Simulation summary

compound, symmetry, case, functional, remark, result
Ti2AlC, P63/mmc, In migration by the interstitial mechanism, RPBE on r2SCAN geometries, not checked against measurements, barrier to migration parallel to the (001) plane 0.78 eV; upper bound on the migration barrier for three-dimensional diffusion 8.85 eV; highest saddle-point energy along the In diffusion path relative to bulk In 1.82 eV
HfZrO4, Pc, "Ta on Hf's site next to Y on Zr's site, polar orthorhombic phase, Hf and Zr in alternate (001) planes, charge -1, spin 1/2, about C1 symmetry, nucleus: O with 1 Ta at 2.04 Å, 1 Zr at 2.14 Å and 1 Hf at 2.16 Å, 2.04 Å from the atom with the most spin", r2SCAN on HSE06 geometries, in a test radical the isotropic part was over 25% off the all-electron value, isotropic part of the ¹⁷O hyperfine tensor -0.18 MHz; electron–nuclear dipolar coupling constant T for ¹⁷O (A∥ = A_iso + 2T) -3.20 MHz
Al₂O₃ film on the Si(001) substrate, -, added P atom (bonded to 1 O at 1.65 Å and 2 Si at 2.30 to 2.31 Å; 0.5 Å into the Si from the interface) at a Si dangling bond (backed by two Si and one O) with P in place of the Si (charge 0; 0.5 Å into the Si from the interface) in a stack, r2SCAN ΔSCF on HSE06 geometries, atoms' shifts narrowly missed their lab check; one small model of the interface, "P 2p3/2 BE (vs. Si VBM, calibrated to one measured peak) 129.73 eV"
reactant complex of the gas-phase protolysis Pt(CH3)2CpCl + HCl → Pt(CH3)CpCl2 + CH4, -, S = 0, PW6B95-D3(BJ)//ωB97X-D3(BJ), not checked against measurements, enthalpy relative to the separated reactants at 298 K -31.9 kJ mol⁻¹
Ta, "P4₂/mnm, No. 136", interstitial zinc (Znᵢ) diffusion, RPBE on r2SCAN geometries, not checked against measurements, highest saddle-point energy along the Zn diffusion path relative to bulk Zn 3.67 eV
wurtzite ZnO with 25% Cd on the cation sublattice, -, "film orientation (0001), biaxial strain 0%, one Zn₃₆Cd₁₂O₄₈ SQS, switching path: uniform, via layered hexagonal", HSE06 on r2SCAN+rVV10 geometries, not checked against measurements, "energy barrier to polarisation reversal, ΔEb 284.7 meV per formula unit"
"Pt(CH₂CHCH₂)₂ on PtSi(011) (axes b < a < c), Si termination, precovered with 15.8 Si per nm²", -, slab area 1.58 × 10⁻¹⁴ cm² per cell, r2SCAN+rVV10//rev-vdW-DF2, the same calculation in rev-vdW-DF2 missed its lab check on clean surfaces; the surface itself rearranges; the search may have missed a lower arrangement of the layer; it binds differently on the clean surface, change in adsorption energy relative to the clean surface (positive = weaker binding) 1.17 eV
amorphous In-Ga-Zn oxide (In:Ga:Zn = 3:2:1), -, "Ga atom (bonded to 4 O; to 5 O without the defect; 2.32 Å from the defect) at an O vacancy with one H 2.4 Å away (charge -1; as H on metal; the missing O was bonded to 1 In, 1 Ga and 2 Zn; the metals nearest to the vacant site are In at 1.7 Å, In at 1.9 Å, Ga at 2.5 Å, In at 2.5 Å and In at 3.4 Å)", r2SCAN, "not checked against measurements; a learned potential made the glass; it may ionize in a larger cell; metals trap two of the electrons, and in HSE06 such forms are almost never as stable as charge +1; without the cell's charged background, about 0.2 eV higher per unit of positive charge; with the core hole its sign may differ", "initial-state ΔBE(Ga 1s) vs. the Ga mean in the defect-free film 0.57 eV; Ga 1s binding energy shift in the initial-state approximation, relative to the same atom without the defect 0.11 eV"
a-InZnO (In:Zn = 5:1), -, "In atom (bonded to 4 O and 1 H; to 4 O without the defect; 2.01 Å from the defect) at interstitial H (charge -1; as H on metal; nearest metals Zn at 1.8 Å, In at 2.0 Å, In at 3.3 Å, In at 3.3 Å and In at 3.4 Å)", r2SCAN, "such values missed their lab check, which had only other elements; a learned potential made the glass; usually not the lowest form at this charge", ¹¹⁵In quadrupolar coupling constant C_Q -210 MHz; quadrupolar asymmetry parameter ηQ 0.23
wurtzite AlN, "P6₃mc, No. 186", "Y_Al-V_N, charge 0, spin 1/2, about Cs symmetry, nucleus: Al with 3 N at 1.86 to 1.93 Å, 2.98 Å from the atom with the most spin, mean of 2 alike", HSE06, -, spin-up minus spin-down electron count in the atom's Voronoi cell 0.083 electrons; site-projected net spin of s character (PAW sphere) 0.003 electrons; integrated p spin density inside the atomic PAW sphere 0.010 electrons; d contribution to the site's PAW-sphere spin magnetisation 0.007 electrons
the reaction Si2H6* → 2 SiH3* on Ru(0001) precovered with 2.5 acac per nm², -, "1.59 nm² cell, acac: acetylacetonate", optB88-vdW//rev-vdW-DF2, the same calculation in rev-vdW-DF2 missed its lab check on clean surfaces' barriers; any barrier to entering the layer is left out, saddle-point energy with respect to the gaseous reactant -3.51 eV
H₂ dissociation (H₂* → 2 H*) on Rh(211) with 2.2 preadsorbed Cp ligands per nm², -, slab area 1.78 × 10⁻¹⁴ cm² per cell, r2SCAN+rVV10//rev-vdW-DF2, "the same calculation in rev-vdW-DF2 missed its lab check on clean surfaces' barriers; the layer rearranges into a higher form than its reference, and a lower one may exist; it may split as it lands; the slab's lower magnetic state isn't used", activation barrier relative to the adsorbed reactant 0.02 eV
gas-phase reaction MoCl4(NCMe)2 + H2 → MoHCl3(NCMe)2 + HCl, -, NCMe: acetonitrile, transition-state theory on r2SCAN-D4//PBE0-D3(BJ), not checked against measurements; oxidative addition wasn't searched, "log10(k′/s⁻¹), with k′ the pseudo-first-order rate constant at 100 Pa co-reactant and 200 °C -10.0; log10(k′/s⁻¹), with k′ the pseudo-first-order rate constant at 100 Pa co-reactant and 300 °C -7.5; log10(k′/s⁻¹), with k′ the pseudo-first-order rate constant at 100 Pa co-reactant and 400 °C -5.8"
amorphous InGaZnO4 with 6.9 OH per nm², -, "band of the O-H stretch of hydrogen-bonded OH bonded to Ga and In (one mode per cell) at the reacting site before the step O-H* + WF6 → O-WF5* + HF, 1.2 nm² cell", rev-vdW-DF2, "such values missed their lab check in r2SCAN+rVV10; one small patch, and a learned potential made the glass", harmonic vibrational frequency 3225 cm-1
"dissociation of adsorbed SiCl₄ into adsorbed SiCl₃ and Cl on the C-covered, Si-terminated Mo₃Si(110) surface (8.9 C nm⁻²)", -, slab area 1.35 × 10⁻¹⁴ cm² per cell, harmonic transition-state theory on optB88-vdW//rev-vdW-DF2, the same calculation in rev-vdW-DF2 missed its lab check on clean surfaces' barriers; the surface itself rearranges; may include a further rebuilding of the surface; a lower path may have been missed, "log10 kf(200 °C) in s⁻¹ 6.8; log10 kf(300 °C) in s⁻¹ 7.7; log10 kf(400 °C) in s⁻¹ 8.4; common logarithm of the reaction probability per surface collision from the gas phase at 300 °C, layer blocking not included -3.4"
surface-hydroxylated m-HfO₂(1̄11) (2.3 OH_t and 2.3 OH_br per nm²), -, "surface Hf atom (bonded to 6 O, and to F of the adsorbate; 1.8 Å below the adsorbate-free surface's top heavy atom) beside intact adsorbed CH3F, θ = 0.76 nm⁻²", HSE06 ΔSCF on r2SCAN+rVV10 geometries, "its lab check passed, but had no case like this; its calibration, in a metal, may not carry over; less sure for a transition metal in a compound", "Hf 4f7/2 binding energy (referenced to the vacuum level of the adsorbate-free surface, calibrated to one measured line) 21.59 eV"